r2SCAN+rVV10 shifted to the HSE06 gap run on monoclinic SiBr₂F₁₀ (P2₁/c) finished: onset of direct absorption at 1 per μm = 5.31 eV, theoretical onset above band gap = 0.28 eV, onset of direct absorption at 10 per μm = 6.20 eV, direct absorption at 589 nm = 0.00 per μm, efficiency of an ideal solar cell 0.5 μm thick by direct absorption = 0.0 %
DFT-r2SCAN run on tetragonal Mg₂VNi₉ (P4/mmm) finished: electrons per atom (filled shells, V 3d) = 4.0, band centre from the Fermi level (filled shells, V 3d) = -2.74 eV, electrons per atom (filled shells, Ni 3d) = 8.9, band centre from the Fermi level (filled shells, Ni 3d) = -1.99 eV